Simulation summary

crystal  symmetry  system  method  remark  surface energy [J/m2]
Sc4ZrO(2 1 -1) slab  #15  -  r2SCAN meta-GGA  -  1.4
Zr4Ru  I4/m  (100) surface  r2SCAN meta-GGA  -  1.8
AgInGeSe4  I-4  (114) surface  r2SCAN+rVV10  -  0.6
Cu4Au3Al2(1 -1 1) slab  #2  -  r2SCAN meta-GGA  -  1.2
NaB3H8  Pmmn  (021) surface  r2SCAN+rVV10  -  0.2
Hf2ZnN  P63/mmc  (10-10) surface  r2SCAN+rVV10  -  1.9
YPd5As(0 0 1) slab  #123  -  r2SCAN meta-GGA  -  1.1
Th2Tl3  P4/m  (121) surface  r2SCAN meta-GGA  -  0.9
monoclinic Sr2MnMoO6(1 1 -3) slab  -  -  r2SCAN+U  -  1.0
Ba3Sb2S7(0 1 0) slab  #15  -  r2SCAN+rVV10  -  0.4
Hg3SeS2(1 0 1) slab  #9  -  r2SCAN meta-GGA  -  0.2
ScCrO3  Pnma  (100) surface  r2SCAN meta-GGA  -  1.9
HfZr4N  C2/c  (11-3) surface  r2SCAN meta-GGA  -  2.0
EuIrSi3  I4mm  (102) surface  r2SCAN meta-GGA  -  1.5
BiInS2(1 1 -2) slab  #11  -  r2SCAN+rVV10  -  0.5
La3ZnRhS7(21-31) slab  #173  -  r2SCAN meta-GGA  may be polar  0.8